Computed values

(2×1)-reconstructed Si(100) surface with one Si–OH and one Si–H per dimer, all Si–OH on the same side of the row, surface Si atom (bonded to 3 Si, and to O of the adsorbate; 4.2 Å below the adsorbate-free surface's top heavy atom; one of 4 alike) beside reacted RuO4 (split into O2Ru (on Si) and 2 × O (on Si)), coverage 0.85 per nm² / r2SCAN ΔSCF on r2SCAN+rVV10 geometries (remark: its lab check passed, but had no case like this; other products may be lower) / EB(Si 2p3/2) (adsorbate-free surface E_vac = 0, calibrated to one experimental line) 104.23 eV / Si 2p3/2 binding energy shift relative to the substrate peak 0.66 eV / initial-state component of the Si 2p3/2 binding energy shift with respect to the substrate line 0.43 eV / Si 2p3/2 final-state shift vs. the substrate line 0.23 eV
α-cristobalite SiO2(101) with 4.9 single silanols per nm², Si atom (in a molecule with no bond to the surface; bonded to O and 3 C) of intact adsorbed SiMe3(OEt), coverage 0.61 per nm² / HSE06 ΔSCF on r2SCAN+rVV10 geometries (remark: its lab check passed, but had no case like this) / EB(Si 2p3/2) (adsorbate-free surface E_vac = 0, calibrated to one experimental line) 106.43 eV / Si 2p3/2 binding energy shift relative to the substrate peak -2.26 eV
bare NiSi (010) substrate (Pnma axes, b < a, c), surface Si atom (bonded to 4 Ni and Si, and to N of the adsorbate; 0.1 Å above the adsorbate-free surface's top heavy atom) beside intact adsorbed SiH(NMe2)3, coverage 0.89 per nm² / RPBE ΔSCF on r2SCAN+rVV10 geometries (remark: its lab check passed, but had no case like this; the thin slab distorts; the surface is metastable, as it has a lower form; at best metastable, as a reacted form is lower) / Si 2p3/2 core-electron binding energy (CEBE) from EF on a scale anchored to one measured line 100.12 eV / Si 2p3/2 binding energy shift relative to the substrate peak 0.44 eV
(0001) face of beta-Si3N4 bearing 6.0 NH2 and 6.0 NH species per square nanometre, surface Si atom (bonded to 4 N; 1.4 Å below the surface's top heavy atom; one of 9 alike) / r2SCAN ΔSCF on r2SCAN+rVV10 geometries (remark: its lab check passed, but had no case like this) / Si 2p3/2 XPS binding energy on the vacuum scale with single-line experimental calibration 104.83 eV / Si 2p3/2 binding energy shift relative to the substrate peak 0.16 eV / initial-state component of the Si 2p3/2 binding energy shift with respect to the substrate line -0.10 eV / Si 2p3/2 final-state shift vs. the substrate line 0.26 eV